DFT results

PBE+U gives Sr₂FeHfO₆ (#120) a total magnetic moment per atom of 0.4 μ_B/atom.
r2SCAN+rVV10 gives K2SrCdBi2 (Pmc21) a total magnetic moment per atom of 0.0 μ_B/atom.
r2SCAN gives Cs₅AuSn₄ (#85) a total magnetic moment per atom of 0.0 μ_B/atom.
r2SCAN predicts that BaMg4GeSb2 (R-3m) has a total magnetic moment per atom of 0.0 μ_B/atom.
r2SCAN predicts that Na₂AgSbS₄ (#121) has a total magnetic moment per atom of 0.0 μ_B/atom.
PBE predicts that KNiCl₃ (potassium nickel trichloride) (#194) has a total magnetic moment per atom of 0.0 μ_B/atom.
r2SCAN predicts that ZrNb₂H₄ (#88) has a total magnetic moment per atom of 0.0 μ_B/atom.
r2SCAN predicts that YV₄Fe₈ (#139) has a total magnetic moment per atom of 0.8 μ_B/atom.
r2SCAN predicts that CeMn₂SiN (#63) has a total magnetic moment per atom of 0.0 μ_B/atom.
r2SCAN predicts that CaMg₂GaN₃ (#186) has a total magnetic moment per atom of 0.0 μ_B/atom.
r2SCAN predicts that Cs2GaAlH4 (Pmc21) has a total magnetic moment per atom of 0.0 μ_B/atom.
r2SCAN+D4 predicts that BiOF (P31m) has a total magnetic moment per atom of 0.0 μ_B/atom.
r2SCAN+U gives RbBaCoF6 (F-43m) a total magnetic moment per atom of 0.0 μ_B/atom.
r2SCAN+rVV10 gives Rb₂CoCl₄F₂ (#139) (remark: the magnetic order is undecided) a total magnetic moment per atom of 0.0 μ_B/atom.
r2SCAN+rVV10 predicts that Ba₃Au₄Se₄F₂ (#121) has a total magnetic moment per atom of 0.0 μ_B/atom.
r2SCAN predicts that Ca2Co2SiC (Immm) has a total magnetic moment per atom of 0.0 μ_B/atom.
r2SCAN predicts that ThTi₂Si₂C (#51) has a total magnetic moment per atom of 0.0 μ_B/atom.
r2SCAN predicts that TlAg₃O₃ (#15) has a total magnetic moment per atom of 0.0 μ_B/atom.
PBEsol gives VFeCoBe (#166) a total magnetic moment per atom of 0.0 μ_B/atom.
r2SCAN+U predicts that SrCo(TeO3)2 (P21/c) (remark: the magnetic order is undecided) has a total magnetic moment per atom of 0.3 μ_B/atom.
r2SCANh predicts that SrTiTeO₆ (#149) has a total magnetic moment per atom of 0.0 μ_B/atom.
PBE gives perovskite-type rubidium niobate (#38) a total magnetic moment per atom of 0.0 μ_B/atom.
r2SCAN gives ThS (Fm-3m) a total magnetic moment per atom of 0.0 μ_B/atom.
PBE gives Mg₂Ta₂Ru₃Pt (#132) a total magnetic moment per atom of 0.0 μ_B/atom.
HSE06 gives CsLi(ClO₄)₂ (#5) a total magnetic moment per atom of 0.0 μ_B/atom.
HSE06 predicts that Ba₂Lu₂ZrO₇ (#12) has a total magnetic moment per atom of 0.0 μ_B/atom.
r2SCAN+rVV10 gives lime (calcium oxide) a total magnetic moment per atom of 0.0 μ_B/atom.
PBE predicts that Cr₂RhPt₅ (#139) has a total magnetic moment per atom of 0.6 μ_B/atom.
r2SCAN gives LiSrVO₄ (lithium strontium vanadate) (#159) a total magnetic moment per atom of 0.0 μ_B/atom.
r2SCAN+rVV10 predicts that IrPS (P213) has a total magnetic moment per atom of 0.0 μ_B/atom.
PBE predicts that V₂Si₂B₂O₈(BO₃) (#155) has a total magnetic moment per atom of 0.3 μ_B/atom.
PBE gives Y₄Co₅ (#38) a total magnetic moment per atom of 0.4 μ_B/atom.